DFT results

the Boltzmann equation for a metal (r²SCAN, scaled by Ziman's formula, with PBEsol's spin-orbit correction) run on Ir2NbAl (P4/mmm, no. 123) finished: phonon-limited resistivity at 77 K from the Ziman formula (r2SCAN, including any spin-orbit correction) = 1.94 micro-ohm cm
the Boltzmann equation for a metal (r²SCAN, scaled by Ziman's formula, with PBEsol's spin-orbit correction) run on Sc2TaC2 (C2/c, no. 15) finished: phonon-limited resistivity at 77 K from the Ziman formula (r2SCAN, including any spin-orbit correction) = 2.16 micro-ohm cm
the Boltzmann equation for a metal (r²SCAN, scaled by Ziman's formula, with PBEsol's spin-orbit correction) run on Sn2Te2Se (R-3m, no. 166) finished: phonon-limited resistivity at 77 K from the Ziman formula (r2SCAN, including any spin-orbit correction) = 25.94 micro-ohm cm
the Boltzmann equation for a metal (r²SCAN, scaled by Ziman's formula, with PBEsol's spin-orbit correction) run on TaN (P-62m, no. 189) finished: phonon-limited resistivity at 77 K from the Ziman formula (r2SCAN, including any spin-orbit correction) = 1.25 micro-ohm cm
the Boltzmann equation for a metal (r²SCAN, scaled by Ziman's formula, with PBEsol's spin-orbit correction) run on Y4ThN5 (I4/m) finished: phonon-limited resistivity at 77 K from the Ziman formula (r2SCAN, including any spin-orbit correction) = 0.94 micro-ohm cm
the Boltzmann equation for a metal (r²SCAN, scaled by Ziman's formula, with PBEsol's spin-orbit correction) run on Ta2W5 (I4/mmm, no. 139), spin-orbit: if heavy finished: phonon-limited resistivity at 77 K from the Ziman formula (r2SCAN, including any spin-orbit correction) = 0.59 micro-ohm cm
the Boltzmann equation for a metal (r²SCAN, scaled by Ziman's formula, with PBEsol's spin-orbit correction) run on TiW7 (Im-3m) finished: phonon-limited resistivity at 77 K from the Ziman formula (r2SCAN, including any spin-orbit correction) = 0.85 micro-ohm cm
the Boltzmann equation for a metal (r²SCAN, scaled by Ziman's formula, with PBEsol's spin-orbit correction) run on Hf4CN3 (R-3m, no. 166) finished: phonon-limited resistivity at 77 K from the Ziman formula (r2SCAN, including any spin-orbit correction) = 2.10 micro-ohm cm